DFT results

Calculations on gaseous Cr(CO)5(SMe2) with PBE0-D3(BJ) yield a shortest Cr-C distance, centre to ligand of 1.841 Å, a max. Cr-C bond length (central atom to ligand) of 1.880 Å, a d_Cr-S (central atom-ligand bond) of 2.405 Å, an IAO charge on the central Cr of 0.28 e and a Q_Bader of the central Cr of 1.13 e. Calculations on the second saddle point on the path by which F⁻ cleaves the Si–O bond of the SiO2 model compound Si(OH)3-OSiH3 in water (6 further explicit waters, etchant at 1 mol/L, associative path; at this point: Si-O breaks) with ωB97M-V/SMD//B3LYP-D4 yield a bond order (Wiberg) of the Si–O linkage to the departing fragment of 0.24, an IAO partial charge of the central Si of 1.93 e and an IAO charge on the leaving O of -1.03 e. With LAK on r²SCAN geometries, we obtain for an O atom (bonded to 4 In; 3.50 Å from the defect) at interstitial H (charge -1; as H on metal; nearest metals In at 1.9 Å, In at 2.0 Å, In at 2.2 Å, In at 3.2 Å and Zn at 3.3 Å) in amorphous In-Zn oxide (In:Zn = 5:1) (remark: such values missed their lab check; a learned potential made the glass; usually not the lowest form at this charge) a C_Q(¹⁷O) of -1.43 MHz. Calculations on HfO2 (polar orthorhombic, Pca2_1) with Zr on 25% of cation sites, dopants filling adjacent cation planes in turn, the planes perpendicular to the orthorhombic c axis of the polar phase (σ = 0, Hf24Zr8O64 simulation cell, monodomain, direction 1 = longest axis, direction 3 = +P defined from the fluorite structure) with r²SCAN+rVV10 yield a piezoelectric tensor component e33 at fixed internal coordinates of 0.63 C/m², an internal-strain term of e33 of -2.08 C/m² and a C33 (clamped-ion) of 447 GPa. With r²SCAN on r²SCAN+rVV10 geometries, we obtain for an O atom (in C6H15O3Si; bonded to C and Si; accepting an H bond from N; one of 3 alike) of the adsorbed product of the step N-H* + Si(OEt)4 → N-Si(OEt)3* + EtOH on β-Si3N4(0001) with 6.0 NH2 and 6.0 NH per nm² (coverage 0.67 per nm²) (remark: the product may have lower forms) a ground-state q_Bader(O) of -1.39 e, a final-state Bader charge of O, including the core-hole charge of -0.79 e and a gain in QTAIM electron population of the adsorbate due to the core hole (exaggerates the charge transfer) of 0.11. Calculations on Cl on O's site in ferroelectric LiTaO3 in R3c with r²SCAN with HSE06 band edges (remark: a further charge may be stable; this method missed its lab check) yield a q_max (stable charge states) of 1 e and a lowest stable net charge of 0.00 e. With B2GP-PLYP-D3(BJ)//ωB97X-D3(BJ), we obtain for the gas-phase dissociation BF3(OMe2) → BF3 + Me2O (remark: not checked against measurements) an energy required to break the bond at T = 0 K of 0.57 eV. With rev-vdW-DF2, we obtain for splitting of chemisorbed CHNH2 into adsorbed CHNH and a hydrogen adatom on Si-terminated TaSi2(10-12) (remark: not checked against measurements; the surface itself rearranges) a reaction energy E_rxn, non-interacting separate adsorbates of -0.31 eV. With optB88-vdW//rev-vdW-DF2, we obtain for CH2/Ru(0001) (remark: the same calculation in rev-vdW-DF2 missed its lab check) a formation energy (reference species: CH4(g), H2(g)) of 0.51 eV. Calculations on the hcp Ru(0001) / C11b Re2Al(103) junction (bottom → top, 18:6 surface cells, ε_max = 2.8%, close-packed rows ∥) with DFT (r2SCAN) (remark: this method missed its lab check; an idealized interface; it has moments that may be an artifact; a lower structure may exist) yield a work of adhesion between the lower Ru and the upper Re2Al of 5.17 J m-2. Calculations on a free-standing (001) slab of polar orthorhombic (Pca21) HfO2 with 6 cation layers (polar axis c, 1×2 cell, with 2 × (OH⁻ added on the positive face and H⁺ added on the negative face), doped with 1 Zr for Hf per 52 Å² cell, dopants in the middle layers) with one-shot HSE06 on r²SCAN+rVV10 orbitals and geometries (remark: not checked against measurements; sensitive to the arrangement of H; the k-mesh can miss a band edge) yield an ionisation energy of the positively polarised face of 7.67 eV, an ionization energy of the negative polar surface of 6.58 eV, a depth of the conduction band minimum below the vacuum level of the positive polar face of 2.41 eV, an electron affinity (EA) on the face with negative polarisation charge of 1.32 eV and a computed bandgap energy (counting any surface states) of 5.27 eV. With r²SCAN+rVV10, we obtain for AlCl3 adsorbed on fluorinated anatase TiO2(101), with 5.2 terminal F and 5.2 bridging F per nm² (coverage 0.86 per nm², intact) a deformation energy of the substrate of 0.35 eV, an E_def(adsorbate) of 0.26 eV, an interaction energy of the deformed adsorbate and surface of -1.61 eV, a nonlocal vdW term of the adsorption energy of -0.30 eV, a ΔZPE_ads of 0.03 eV and a largest harmonic wavenumber of the adsorbed species of 585 1/cm.